First-principles data

amorphous InGaZnO₄, O atom (bonded to 2 In and 1 Ga at 1.80 to 2.13 Å), quenched structure 5, no defects / r²SCAN with semicore states (remark: such values missed their lab check; a learned potential made the glass; the sign means little, as η is near 1) / ¹⁷O C_Q: 4.46 MHz
In-Ga-Zn oxide (amorphous, 1:3:2 metal atomic ratio), O atom (bonded to 1 In and 2 Ga; 3.21 Å from the defect) at an O vacancy (charge 0; the missing O was bonded to 1 In and 2 Ga; nearest metals Ga at 1.5 Å, Ga at 1.6 Å, In at 2.7 Å, Zn at 3.3 Å and In at 3.5 Å) / r2SCAN meta-GGA (remark: such values missed their lab check; a learned potential made the glass) / ¹⁷O C_Q: 5.94 MHz / η (EFG): 0.18